Calculations on Se substituting for P in Ba2ScP2 (C2/c) (1 in 12) with MS0 yield a density of states within about 0.4 eV of the Fermi level of 0.615 states/eV per atom. With GGA-PBEsol, we obtain for an orthorhombic TiVO₄(110) slab (C222₁, #20) (4.6 Å thin film) a largest spin moment on one atom of 0.719 μB. Calculations on a trigonal Fe₂Co₃Ge(101̄0) slab (P3̄m1, #164) (13.8 Å thin film) with r²SCAN (remark: doubtful: it includes the strain energy of another functional's geometry) yield a surface energy of 2.62 J/m2. Calculations on a (10-11) film of PtAg (about 9 Å thick ({20-21} on the underlying hexagonal axes), with Cu for the outermost Ag) with r²SCAN yield a work function of 4.80 eV. With HSE, we obtain for a tetragonal BaMn₂Ge₂(100) slab (I4/mmm, #139) (4.0 Å thin film) a work function of 2.97 eV. With GGA-PBEsol, we obtain for a neutral Hf vacancy defect (Vac_Hf) in tetragonal HfZr₂Pd (P4/mmm, #123) (supercell of 32 atoms) a density of states within about 0.4 eV of the Fermi level of 0.971 states/eV per atom. Calculations on an orthorhombic Hg₃Zn₂Te₅(100) slab (Imm2, #44) (6.7 Å thin film) with r2SCAN+D4 (remark: doubtful: it includes the strain energy of another functional's geometry) yield a surface energy of 0.30 J/m2. With r²SCAN, we obtain for a neutral Fe-on-As antisite defect (Fe_As) in cubic Fe₃As (Pm3̄n, #223) (supercell of 32 atoms) a density of states within about 0.4 eV of the Fermi level of 0.464 states/eV per atom, a spin polarisation near the Fermi level of -39.00 %, a net spin moment of the cell of 67.84 μB and a largest spin moment on one atom of 2.979 μB. Calculations on a neutral Pb vacancy defect (Vac_Pb) in tetragonal Cs₂AgPbCl₆ (I4/m, #87) (supercell of 40 atoms) with optB88-vdW (remark: doubtful: the average over energy may be far from the value at the Fermi level itself, and can even change the other way) yield a density of states within about 0.4 eV of the Fermi level of 0.181 states/eV per atom. Calculations on P substituting for N in InN (F-43m) (1 in 16) with HSE (remark: doubtful: it includes the strain energy of another functional's geometry) yield a substitution energy of 0.26 eV. With GGA-PBEsol, we obtain for a tetragonal Ta₂Nb₂CrN₅(110) slab (I4mm, #107) (6.5 Å thin film) (remark: not the ground state) a net magnetic moment of 0.26 μB/atom. With GGA-PBEsol, we obtain for a polar orthorhombic zirconia(110) slab (10.9 Å thin film) an ionization energy of 5.68 eV. With GGA-PBEsol, we obtain for a neutral Hf vacancy defect (Vac_Hf) in tetragonal HfPd₂In (P4/mmm, #123) (supercell size: 32 atoms, reference: pure elements) a formation energy of 2.70 eV. With r2SCAN+rVV10, we obtain for a trigonal WCo₄Al(101̄0) slab (P3̄m1, #164) (8.0 Å thin film) a density of states within about 0.2 eV of the Fermi level of 0.849 states/eV per atom, a spin polarisation near the Fermi level of -31.82 % and a largest spin moment on one atom of 1.965 μB. Calculations on orthorhombic ScCo₂Mg (Cmcm, #63) with r²SCAN (remark: doubtful: the cells may be in different spin or electronic states, so their differences needn't come from the stated change) yield a volume of 14.1 Å³/atom. Calculations on Ag substituting for Zn in ZnIn2Se4 (I41/amd) (1 in 4) with r²SCAN yield a substitution energy of 1.70 eV. With DFT-LDA, we obtain for a rhombohedral MgCd₂Hg₂Te₅(112̄0) slab (R3m, #160) (4.6 Å thin film) (remark: doubtful: it includes the strain energy of another functional's geometry) a surface energy of 0.36 J/m2. Calculations on vanadium-site Sn (Sn_V) in hexagonal V₂W₃N₅ (P6̄m2, #187) (site fraction 1/8) with HSE (remark: doubtful: it includes the strain energy of another functional's geometry) yield a substitution energy of 5.95 eV. Calculations on Se-site Ge (Ge_Se) (site 1 of 4) in hexagonal tantalum diselenide (P6̄m2, #187) (site fraction 1/24) with r2SCAN+D3(BJ) yield a substitution energy of 2.87 eV. Calculations on a neutral Si-on-Rh antisite in Ti2RhSi2 (P4/mbm) (30-atom cell) with r²SCAN yield a mean outward shift of the defect site's first shell of neighbours of 0.086 Å and a largest shift of a host atom of 0.087 Å. Calculations on rhombohedral AgCu₃Al₃ (R3m, #160) with GGA-PBEsol (remark: without LO-TO splitting) yield a highest zone-center phonon frequency of 312 cm-1. With rMS-RPBEl, we obtain for τ4-FeAl₃Si₂ (Pbcn, #60) a formation energy of -0.21 eV/atom. Calculations on orthorhombic Ti₂Ni₃ (Cmcm, #63) with DFT-LDA (remark: doubtful: it includes the strain energy of another functional's geometry) yield a formation energy of -0.44 eV/atom. Calculations on a (0001)-cut slab of MoRu₂ (with a thickness of about 13 Å) with PBEsol+DMFT yield a theoretical band gap of 0.00 eV.